Computed values

- single O2 molecule on free-standing monolayer hexagonal BN with a ten-atom hole made of two fused rings, each of the 8 atoms at its rim capped by one H, the relaxed defect's faces differ, one named the top side: RPBE-D3(0) on r2SCAN+rVV10 geometries (remark: r2SCAN+rVV10 missed its lab check on the few such cases measured; the molecule can also react with the sheet) physisorption adsorption energy at the upper-surface minimum, negative if favorable -0.118 eV
- gas-phase N2H4 activation by IrCl3 through oxidative addition to yield Ir(NH2)2Cl3: transition-state theory with Eckart tunneling on PW6B95-D3(BJ)//ωB97X-D3(BJ) (remark: the same calculation in ωB97M-V missed its lab check on rates; needs a change of spin, so may be far slower; overstated, as the saddle lies below the reactants; may be far slower at low pressure; strong spin-orbit coupling is left out) log10 of the triplet-channel high-pressure limiting rate coefficient in cm³ molecule⁻¹ s⁻¹ at 100 °C -10.7, log10 of the triplet-channel high-pressure limiting rate coefficient in cm³ molecule⁻¹ s⁻¹ at 200 °C -11.6, log10 of the triplet-channel high-pressure limiting rate coefficient in cm³ molecule⁻¹ s⁻¹ at 300 °C -12.1, log10 of the triplet-channel high-pressure limiting rate coefficient in cm³ molecule⁻¹ s⁻¹ at 400 °C -12.4